Calculated properties

SrCa3Mg8 (P3m1); WC; electronic DOS in a window of about ±0.4 eV centered on the Fermi energy 0.698 states/eV per atom
Hf3TiN4 (Pmmm), W substituting for Hf (site 1 of 2), 1 in 12; r2SCAN meta-GGA; electronic DOS in a window of about ±0.4 eV centered on the Fermi energy 0.327 states/eV per atom
FeNiB₂ (No. 12); DFT (PBEsol); electronic DOS in a window of about ±0.4 eV centered on the Fermi energy 0.509 states/eV per atom; spin polarization near the Fermi level -10.72 %; maximum site-projected spin moment 0.520 Bohr magnetons
Cu3Au-type HfRh₃, Ti-on-Hf substitution (Ti_Hf), 1 in 8; DFT (PBEsol); electronic DOS in a window of about ±0.4 eV centered on the Fermi energy 0.911 states/eV per atom
TaV₄WC₆ (No. 174); AM05; electronic DOS in a window of about ±0.4 eV centered on the Fermi energy 0.840 states/eV per atom
TaV3Zr4C4N4 (P3m1); DFT (PBEsol); electronic DOS in a window of about ±0.4 eV centered on the Fermi energy 0.658 states/eV per atom; spin polarization near the Fermi level -0.96 %; maximum site-projected spin moment 0.191 Bohr magnetons; ΔE_mix vs. P3m1 TaZrCN and P3m1 VZrCN 6.218 meV per atom
bcc W; LAK; electronic DOS in a window of about ±0.4 eV centered on the Fermi energy 0.365 states/eV per atom
Heusler Co₂MnGa; DFT (PBE); electronic DOS in a window of about ±0.4 eV centered on the Fermi energy 0.638 states/eV per atom; spin polarization near the Fermi level 57.64 %; maximum site-projected spin moment 2.647 Bohr magnetons; vs expt.: ordered moment = 3 μB (L21, for Mn)
AgO (No. 131), B-on-O substitution (B_O), under -0.8% of biaxial strain in the (001) plane, 12.5% B; PBE+D3(BJ) (remark: doubtful: the average over energy may be far from the value at the Fermi level itself, and can even change the other way); electronic DOS in a window of about ±0.4 eV centered on the Fermi energy 0.420 states/eV per atom
Mg2Sc (P63/mmc), Ag substituting for Mg, 1 in 16; DFT (PBEsol); electronic DOS in a window of about ±0.4 eV centered on the Fermi energy 1.041 states/eV per atom
Cu₅Ag₃ (No. 139); WC; electronic DOS in a window of about ±0.4 eV centered on the Fermi energy 0.298 states/eV per atom; G_H 49.92 GPa; Hill-averaged Young's modulus 134.4 GPa; highest zone-center phonon frequency of the computed cell 259.1 cm-1; Poisson's ratio from the Hill-averaged bulk and shear moduli 0.346; longitudinal acoustic velocity (polycrystalline average) 4.652 km/s
TiHfSe4 (P-3m1); r2SCAN+rVV10; electronic DOS in a window of about ±0.4 eV centered on the Fermi energy 0.169 states/eV per atom
BaSr2Hg3 (P-3m1); PBEsol+D3(BJ); electronic DOS in a window of about ±0.4 eV centered on the Fermi energy 0.638 states/eV per atom
Co₃NiSi₈ (No. 2), As-on-Si substitution (As_Si) (next to 2 Co and 2 Ni), 1 in 24; r2SCAN meta-GGA; electronic DOS in a window of about ±0.4 eV centered on the Fermi energy 0.227 states/eV per atom
Cu₆AlSn (No. 25), neutral Cu-site vacancy (V_Cu) (site 2 of 4), 32-atom cell; r2SCAN meta-GGA; electronic DOS in a window of about ±0.4 eV centered on the Fermi energy 0.294 states/eV per atom
Sn₂SiGe₃ (No. 156), Ga-on-Sn substitution (Ga_Sn) (site 2 of 2), 1 in 8; DFT (PBE); electronic DOS in a window of about ±0.4 eV centered on the Fermi energy 0.137 states/eV per atom
ordered TiSi₀.₅Ge₀.₅ (No. 11), neutral Ti-site vacancy (V_Ti) (site 4 of 4), 32-atom cell; DFT (PBEsol); electronic DOS in a window of about ±0.4 eV centered on the Fermi energy 0.489 states/eV per atom
WRu (No. 187); DFT (PBE); electronic DOS in a window of about ±0.4 eV centered on the Fermi energy 0.847 states/eV per atom
cubic Ti₃Sb, neutral Ti-site vacancy (V_Ti), 32-atom cell; DFT (PBEsol); electronic DOS in a window of about ±0.4 eV centered on the Fermi energy 1.402 states/eV per atom
Co₂HfSi₂ (No. 139), neutral H at an interstitial site (Hᵢ), 25-atom cell; DFT (PBEsol); electronic DOS in a window of about ±0.4 eV centered on the Fermi energy 0.532 states/eV per atom
V₂NbTe₆ (No. 12); DFT (PBE); electronic DOS in a window of about ±0.4 eV centered on the Fermi energy 0.534 states/eV per atom
HfTi2N3 (C2/c); SCAN; electronic DOS in a window of about ±0.4 eV centered on the Fermi energy 0.393 states/eV per atom
AuNiO₂ (No. 115), Cl-on-O substitution (Cl_O) (next to 4 Ni), 25% Cl; DFT (PBEsol); electronic DOS in a window of about ±0.4 eV centered on the Fermi energy 0.648 states/eV per atom; spin polarization near the Fermi level -4.43 %; net magnetic moment of the simulation cell (spin only) 1.3 Bohr magnetons; maximum site-projected spin moment 0.558 Bohr magnetons
InNbS2Se2 (Pm); optB88-vdW; electronic DOS in a window of about ±0.4 eV centered on the Fermi energy 0.313 states/eV per atom